Calculated properties

| compound | symmetry | functional | remark | magnetic moment [Bohr magnetons per atom] |
|---|---|---|---|---|
| Pd2Te2I | Cmmm | r2SCAN+rVV10 | - | 0.0 |
| CuPt3O4 | Pm-3n | r2SCAN | the magnetic order is undecided | 0.0 |
| K2SrCu | Cmcm | r2SCAN | - | 0.0 |
| Na2Be2O3 | C2/m | r2SCAN | - | 0.0 |
| SrMg3Ge | I4mm | r2SCAN | - | 0.0 |
| CsCu3Te2 | C2/m | r2SCAN | - | 0.0 |
| CaZn2AsP | P2_1/m | r2SCAN | - | 0.0 |
| rhombohedral BiAlO3 | R3c | vdW-DF-cx | - | 0.0 |
| SrTiGeO5 | P21/c | r2SCAN | - | 0.0 |
| antiperovskite Sc3InN | Pm-3m | PBEsol | - | 0.0 |
| Lu2Ni5C3 | P4/mbm | r2SCAN | - | 0.0 |
| Tl2La2SnTe5 | Cm | r2SCAN+rVV10 | - | 0.0 |
| Nb5Ge2B | I4/mcm | r2SCAN | - | 0.0 |
| Rb7PaTa6O21 | R3 | r2SCAN | - | 0.0 |
| Y2SnTe | P4/mmm | r2SCAN | - | 0.0 |
| Zr2PNI2 | P2_1/m | r2SCAN+D4 | - | 0.0 |
| KScTe2 | R-3m | r2SCAN | - | 0.0 |
| CsAgCdSe2 | P21/c | r2SCAN+rVV10 | - | 0.0 |
| SrIr2BP | I4mm | r2SCAN+rVV10 | - | 0.0 |
| NaPtAg | F-43m | r2SCAN | - | 0.0 |
| Sc2(CN2)3 | C2/m | r2SCAN | - | 0.0 |
| GeAs2Te2 | P21/m | r2SCAN | - | 0.0 |
| ZrBrCl | P-6m2 | r2SCAN+rVV10 | - | 0.0 |
| NbFeRh2 | P4/mmm | r2SCAN | - | 0.0 |